DFT results

Q: What does DFT-HSE06 give for Cs2ThF6 [P-62m]?
A: The calculated energy band gap is 8.6 eV.

Q: What does rev-vdW-DF2 give for AlBP2 [C2/m] ([010] axis strained uniaxially by +1%)?
A: The mean density of states in a window of roughly ±0.4 eV centred on EF is 0.084 states/eV per atom, the E_strain is 1.071 meV/atom and the uniaxial tensile stress (negative in compression) is 2.292 GPa.

Q: What does HSEsol give for a 2D form of SbScSeTe2 (remark: doubtful)?
A: The E_vac − E_CBM is 3.6 eV.

Task: estimate the DFT (LDA) result for Al2NAs [Pmn21] (+2% uniaxial strain along [100]).
Answer: mean density of states in a window of roughly ±0.2 eV centred on EF 0.070 states/eV per atom, E_strain 2.326 meV/atom and uniaxial tensile stress (negative in compression) 2.494 GPa

Task: estimate the DFT-PBEsol result for Pb2SSe [P4/mmm] (remark: without LO-TO splitting).
Answer: top zone-centre optical mode 102 cm^-1

Q: What does WC+SOC give for HfTiN2 [P4/mmm] (on the lattice of HfZrN2)?
A: The mean density of states in a window of roughly ±0.2 eV centred on EF is 0.447 states/eV per atom and the average Fermi velocity is 6.890 10⁵ m/s.

Q: What does HSE06@PBE give for Ga2SeS [P6_3mc] (biaxially strained by -0.5% in the (0001) plane)?
A: The calculated minimum direct band gap is 2.254 eV.

Q: What does DFT-PBEsol give for Li6PAs [P-6m2] (biaxially strained by +4.5% in the (10-10) plane)?
A: The me* is 0.31 m_0.